Calculated properties

Formula  Case  Functional  Remark  Result
bare Ru(0001)  reaction C3H8ClSi* + H2O → SiMe3Cl + OH* at a full inhibitor layer of chlorotrimethylsilane (bound by SiMe3Cl → SiC3H8Cl* + ½ H2; 2.5 per nm²), 1.57 nm² cell  RPBE//r²SCAN+rVV10  r2SCAN+rVV10 missed its lab check on layers' densities and losses; a barrierless path may exist; a higher saddle may lie on the way; includes a rearrangement of the surface; other bonds change too; some of the layer's molecules broke further as it was packed  activation energy from the adsorbed state 0.56 eV
bare TiN(100) surface  reaction [C6H6N]* + Mo(MeCp)(CO)2(NO) → [C6H6N]Mo(MeCp)(CO)(NO)* + CO (Mo(MeCp)(CO)2(NO) = dicarbonyl(methylcyclopentadienyl)(nitrosyl)molybdenum) at a full inhibitor layer of aniline (bound by aniline → C6H6N* + ½ H2; 4.5 per nm²), less one molecule per cell,, 1.78 nm² cell  r²SCAN+rVV10  not checked against measurements; from a constrained structure, not a true saddle; its electronic state is in doubt  activation energy from the adsorbed state 1.53 eV
a-HfO2 (6.7 OH/nm²) bearing O-Ru(C6H6)(chd·H)* formed by O-H* + Ru(C6H6)(chd) → O-Ru(C6H6)(chd·H)*  reaction Ru(C6H6)(chd·H)* + H2 → Ru(chd·H)(H2)* + C6H6 (with the co-reactant's H-H bond parted), 1.19 nm² cell  optB88-vdW//r²SCAN+rVV10  not checked against measurements; a lower path may exist; a structure isn't fully relaxed; one patch of a glass that a learned potential made; the saddle may be that of another motion  activation energy from the adsorbed state 1.35 eV; energy of the transition state with respect to the separated reactants 1.19 eV
hydroxylated monoclinic ZrO2 (-111) surface with a bridging OH density of 4.5 nm⁻²  reaction Ru(cymene)(chd) → Ru(cymene)* + chd (Ru(cymene)(chd) = (1,3-cyclohexadiene)(p-cymene)ruthenium), 1.33 nm² cell  optB88-vdW//r²SCAN+rVV10  r2SCAN+rVV10 missed its lab check on barriers; a higher saddle may lie on the way; a lower path may exist; an approximate top, which may be no true saddle; crowded by its periodic images; other bonds change too  activation energy from the adsorbed state 2.28 eV; energy of the transition state with respect to the separated reactants 0.98 eV